DFT-PBEsol gives the monoclinic P21/c phase of ZrO2 with 6.25 cat.% Sc, a compensating O-vacancy site fraction of 1.56% and an uncompensated one of 1.56% (stress-free, Zr30Sc2O62 SQS supercell, one configuration) (remark: not checked against measurements) a smallest pseudocubic lattice constant of 5.131 Å, a second-longest pseudocubic lattice parameter of 5.201 Å and a longest cell edge in the pseudocubic setting of 5.287 Å.
transition-state theory on r2SCAN+rVV10 predicts that the reaction N-H* + Hf(NMe2)4 → N-Hf(NMe2)3* + HNMe2 (Hf(NMe2)4 = tetrakis(dimethylamido)hafnium) at a full inhibitor layer of butanoic acid (bound by nPrCOOH + NH2* → C4H7O2* + NH3; 4.3 per nm²) on amorphous Si3N4 surface with 4.3 NH2 nm⁻² and 4.3 NH nm⁻² (1.16 nm² periodic slab, gas held at 10 Pa) (remark: not checked against measurements; from a constrained structure, not a true saddle; its edge-sharing tetrahedra may be unusually reactive; one patch of a glass that a learned potential made; the slab has a lower form; with estimated vibrations) has a log10 of the prefactor of the reaction from the adsorbed state in s⁻¹ at 250 °C of 8.6 and a log10 k_fwd (k_fwd in s⁻¹, adsorbed reactant) at 250 °C of -37.1.
transition-state theory on HSE06-D3(BJ)//r2SCAN+rVV10 gives the reaction O-H* + Ru(cymene)(chd) → O-Ru(cymene)(chd·H)* (Ru(cymene)(chd) = (1,3-cyclohexadiene)(p-cymene)ruthenium) at a full inhibitor layer of (dimethylamino)trimethylsilane (bound by SiMe3(NMe2) + H* → SiC3H9* + C2H7N; 2.8 per nm²), less one molecule per cell, on amorphous SiO2 with 4.1 OH per 100 Å² of surface (1.45 nm² periodic slab, gas held at 10 Pa) (remark: not checked against measurements; an unconfirmed saddle; one patch of a glass that a learned potential made; the product can fall back, so it assumes a further step that takes 1 s; the slab has a lower form; with estimated vibrations) a common logarithm of the net per-site reaction rate in s⁻¹ at 150 °C, competition from other reactions ignored of -18.4, a common logarithm of the net per-site reaction rate in s⁻¹ at 250 °C, competition from other reactions ignored of -18.0 and a common logarithm of the net per-site reaction rate in s⁻¹ at 350 °C, competition from other reactions ignored of -17.7.
ωB97M-V//ωB97X-D3(BJ) gives the gas-phase dissociative electron attachment e⁻ + Ir(acac)2 → Ir(acac)⁻ + acac (acac: acetylacetonato) (remark: not checked against measurements; a ground state's spin is unsure) a thermochemical threshold at 0 K of 4.32 eV.
r2SCAN+rVV10 predicts that P21/c monoclinic ZrO2 with 6.25% Y and 6.25% Gd cation-site substitution and 3.12% compensating O-site vacancies (stress-free, Zr28Y2Gd2O62 SQS supercell, one configuration) has a lattice parameter β of the monoclinic cell of 98.8 degrees and a crystal volume per cation-sublattice site of 35.78 Å³.
transition-state theory on ωB97M(2)//PBE0-D3(BJ) gives the gas-phase reaction Si(nBu)Cl3 → SiHCl3 + C4H8 (C4H8: 1-butene) (remark: not checked against measurements) a base-10 logarithm of the high-pressure limiting rate constant (in s⁻¹) at 200 °C of -22.8, a base-10 logarithm of the high-pressure limiting rate constant (in s⁻¹) at 300 °C of -16.5 and a base-10 logarithm of the high-pressure limiting rate constant (in s⁻¹) at 400 °C of -12.1.
rev-vdW-DF2 predicts that NHNH adsorbed on N-terminated ε-TaN(10-11) has a change in zero-point energy upon adsorption of 0.09 eV, a net Bader charge of the adsorbate of -1.01 e, a work function shift on adsorption at 1 adsorbate per 1.12 nm² of -0.49 eV and a maximum harmonic vibrational wavenumber of the adsorbate of 3395 cm^-1.
harmonic transition-state theory on r2SCAN+rVV10//rev-vdW-DF2 gives conversion of the ring species cyclo[C(CHCH3)CHCHCHCHCH]* to cyclo[C(CHCH2)CHCHCHCHCH]* with release of H* onto Mo(110) (remark: the same calculation in rev-vdW-DF2 missed its lab check on barriers) a log10 of the forward rate coefficient in s⁻¹ at 200 °C of 10.3, a log10 of the forward rate coefficient in s⁻¹ at 300 °C of 10.8, a log10 of the forward rate coefficient in s⁻¹ at 400 °C of 11.1 and a 300 °C reverse rate constant per site at unit coverages, log10(k/s⁻¹) of 3.5.
r2SCAN on HSE06 geometries gives As on Si's site next to interstitial C in 4H-SiC [P63mc] (4H polytype, charge 0, spin 1/2, on the hexagonal site of Si, about Cs symmetry, nucleus: Si with 5 C at 1.91 to 2.10 Å, 1.98 Å from the atom with the most spin) a net unpaired spin inside the atomic Voronoi polyhedron of -0.003 electrons.
DFT-r2SCAN predicts that a Ga atom (bonded to 4 O; 3.87 Å from the defect) at an O vacancy (charge 0; the missing O was bonded to 1 In and 3 Zn; nearest metals In at 1.5 Å, Zn at 2.0 Å, Zn at 2.1 Å, Zn at 2.2 Å and Ga at 3.9 Å) in InGaZnO4 with an amorphous structure (remark: such values missed their lab check; a learned potential made the glass) has a ⁷¹Ga NMR quadrupolar coupling parameter C_Q of -9.7 MHz and an electric field gradient asymmetry parameter of 0.45.
DFT-r2SCAN predicts that a native Hf interstitial in monoclinic HfO2 [P21/c] (defect charge of +4) (remark: such values missed their lab check) has an initial-state chemical shift of the oxygen 1s binding energy for one atom 2.4 Å from the centre of the defect, referenced to the perfect lattice of 1.16 eV, an initial-state ΔE_B(O 1s), defective minus perfect crystal, for a single atom 3.3 Å from the defect centre (lower signed value of 2 site types there) of 0.68 eV, an initial-state chemical shift of the oxygen 1s binding energy, referenced to the perfect lattice, for the atom with the higher value of 2 distinct kinds lying 3.3 Å from the centre of the defect of 0.80 eV, an initial-state chemical shift of the oxygen 1s binding energy for one atom 4.0 Å from the centre of the defect, referenced to the perfect lattice of 1.29 eV and an initial-state chemical shift of the oxygen 1s binding energy for one atom 4.3 Å from the centre of the defect, referenced to the perfect lattice of 1.25 eV.
B2GP-PLYP-D3(BJ)//ωB97X-D3(BJ) predicts that the gas-phase dissociative electron attachment e⁻ + Fe(CO)5 → Fe(CO)4⁻ + CO (remark: not checked against measurements; the double hybrid and the other functionals disagree; spin-contaminated) has a thermochemical threshold at 0 K of 1.29 eV.
HSE06 ΔSCF gives a Si atom (bonded to 1 O at 1.65 Å and 3 Si at 2.33 to 2.50 Å; 2.5 Å from the defect's centre; 2.4 Å into the Si from the interface) at interstitial H (charge -1; at the interface) in a stack of SiO2 on Si(001) (model 2) (remark: atoms' shifts narrowly missed their lab check; one small model of the interface; the frozen core made Si's shifts 12% too large in test molecules) a Si 2p BE shift vs. the same atom without the defect of -1.15 eV.
r2SCAN + Boltzmann transport with a constant relaxation time gives cubic PtSSb [P213] (relaxed using the r2SCAN functional) (remark: this method missed its lab check on Hall coefficients for a constant mean free path; the mean Hall coefficient's sign depends on the scattering that is assumed) an ordinary Hall effect (OHE) coefficient at 295 K (weak field, negative for electrons) of -9.61 ×10⁻¹⁰ m³/C.
DFT-r2SCAN gives a Zn atom (bonded to 4 O; 2.10 Å from the defect) at an O vacancy (charge 0; the missing O was bonded to 2 Ga and 1 Zn; nearest metals Ga at 1.4 Å, Ga at 1.4 Å, Zn at 2.1 Å, In at 3.1 Å and Zn at 3.2 Å) in a-InGaZnO (In:Ga:Zn = 1:1:2) (remark: not checked against measurements; a learned potential made the glass; with the core hole its sign may differ) a ΔE_B(Zn 1s, initial state) with respect to the pristine-film Zn average of 0.30 eV and an initial-state Zn 1s core-level shift (CLS) from the same atom's binding energy in the pristine structure of 0.40 eV.
PBEsol ΔSCF on r2SCAN+rVV10 geometries gives a surface Ru atom (bonded to 9 Ru, and to O of the adsorbate; 0.1 Å above the adsorbate-free surface's top heavy atom; one of 3 alike) beside intact adsorbed Hf(OMe)4 on bare Ru(0001) (coverage 0.99 per nm²) (remark: its lab check passed, but had no case like this) a binding energy of the Ru 3d5/2 photoemission line (zero at the Fermi level, calibrated using one measured line) of 279.92 eV and a ΔBE(Ru 3d5/2) vs. the substrate peak of -0.07 eV.